DFT results

| Crystal | Space group | Case | Method | Remark | Result |
|---|---|---|---|---|---|
| single O atom inserted into amorphous Ti38B25N37 | - | in one cell, at the highest saddle of the easiest endless path, with nearby atoms B 1.49, B 1.69, B 1.73, Ti 2.04, Ti 2.61 Å away | r2SCAN | a learned potential made the glass | O net atomic charge (Bader partitioning) -1.56 e; approx. partial volume V_O 8.1 Å3; change in total magnetic moment of the supercell when O is added 1.22 μB; max. host atom displacement (B moves most) 0.44 Å |
| Si3H8 adsorbed on Si-terminated IrSi(011) (axes b < a < c) precovered with 5.1 F per nm² | - | supercell area of 1.57 nm² | RPBE//rev-vdW-DF2 | the same calculation in rev-vdW-DF2 missed its lab check on clean surfaces; an adsorbed state may be short-lived; it may split as it lands | chemisorption or physisorption energy (negative if bound) 0.29 eV |
| CH3CHCH2(ads) → CH3CCH2(ads) + H(ads) on Ti5Si3(0001) with mixed Si/Ti termination | - | - | RPBE//rev-vdW-DF2 | the program warned about an electronic state | activation energy from the adsorbed reactant 0.90 eV; TS energy vs. gas-phase reactant 0.04 eV |
| alpha-alumina | R-3c | N_O-F_O pair, charge -1, spin 1/2, about C1 symmetry, nucleus: O with 4 Al at 1.83 to 1.95 Å, 1.88 Å from the atom with the most spin | HSE06 | this charge is never the stable one | ¹⁷O A-tensor eigenvalue of smallest magnitude -93.9 MHz; oxygen-17 hyperfine interaction tensor eigenvalue with the middle absolute value -94.1 MHz; largest-magnitude principal value of the ¹⁷O hyperfine tensor -111 MHz; core-polarization contribution to the ¹⁷O isotropic hyperfine coupling constant 2.70 MHz |
| β-gallium oxide | - | point defect Cu_Ga, octahedral Ga site, neutral charge state with 2 unpaired electrons | HSE06 (partly with r2SCAN force constants) + T-matrix | not checked against measurements; leaves out scattering by the defect's spin or reorientation | lowest phonon resonance frequency (sharp or broad resonance) in the scattering phase shifts 5.1 THz |
| isolated Na adatom on Mo(100) | - | - | transition-state theory on r2SCAN+rVV10 with PBEsol's prefactor | this method missed its lab check on barriers; the slab's magnetism may be an artefact; only a scale, as the barrier is under 3 kT | Γ_hop per path in the easiest direction at 250 °C 2.1e+11 s⁻¹; Γ_hop per path in the easiest direction at 400 °C 3.4e+11 s⁻¹ |
| amorphous InGaZnO_x (In/Ga/Zn molar ratio 3/1/1) | - | O atom (bonded to 3 In and 1 Ga; 3.08 Å from the defect) at an O vacancy holding one H (charge -1; as H on metal; the missing O was bonded to 4 In; nearest metals In at 2.2 Å, In at 2.3 Å, In at 2.5 Å, In at 2.6 Å and Ga at 3.5 Å) | r2SCAN | not checked against measurements; a learned potential made the glass; it may ionize in a larger cell; metals trap two of the electrons, and in HSE06 such forms are almost never as stable as charge +1; without the cell's charged background, about 0.2 eV higher per unit of positive charge; with the core hole its sign may differ | initial-state contribution to the O 1s binding energy shift from the average over O atoms in the defect-free film 0.64 eV; initial-state O 1s core-level binding energy shift relative to the same atom in the defect-free structure 0.08 eV |
| t-Hf0.5Zr0.5O2 (100) slab in vacuum (P42/nmc, 8 cation layers) | - | hkl for a 3.6 × 3.6 × 5.2 Å cell, Hf/Zr planes alternating, +1 O (peroxide) per face per 37 Å² | r2SCAN+rVV10 | not checked against measurements; it may have no barrier to the lower form; only metastable | mean bond length in cation plane 7 from the higher-E_vac surface 2.170 Å; mean bond length in cation plane 8 from the higher-E_vac surface 2.098 Å |
| amorphous In-Ga-Zn oxide (In:Ga:Zn = 1:1:4) | - | In atom (neighbours O at 2.06, 2.08, 2.16, 2.22 and 2.27 Å; nearest metal Zn at 2.98 Å), defect-free, quenched sample 6 | LAK ΔSCF on r2SCAN geometries | not checked against measurements; a learned potential made the glass | In 3d chemical shift in binding energy, referenced to the average of all In sites in the defect-free film -0.08 eV |
| hydroxylated (-111) facet of m-HfO2 bearing 2.3 terminal and 2.3 bridging OH groups plus 2.3 adsorbed H2O per nm² | - | surface O atom (bonded to H and 3 Hf; donating an H bond to S; 1.3 Å below the adsorbate-free surface's top heavy atom) beside reacted H2S (split into SH (on Hf) and H (on O)), surface concentration Γ = 0.76 nm⁻² | PBEsol ΔSCF on r2SCAN+rVV10 geometries | its lab check passed, but had no case like this; other products may be lower | O 1s core-level binding energy (CLBE, from the surface's pre-adsorption vacuum level, aligned to one measured peak) 536.16 eV; O 1s core-level shift with respect to the substrate line 1.27 eV |
| isolated TiO2(100) slab of 6 cation planes built from the α-PbO2-like Pbcn phase | - | top and bottom surfaces each with 3 H2O added per 27 Å², Miller indices of the 4.5 × 5.5 × 4.9 Å cell | r2SCAN+rVV10 | this method missed its lab check | surface energy γ (mean of both faces, relative to the crystal and free H2O at 0 K) -0.4 J/m2; energy of adsorption on the initially bare film, per H2O (negative when energetically favoured) -1.191 eV |
| single interstitial Mg atom in a-SrTiO3 | - | q = +2, ensemble mean over amorphous models, lowest-energy site in each | r2SCAN | this method missed its lab check; a learned potential made the glass | distance between Mg and the closest atom 1.93 Å |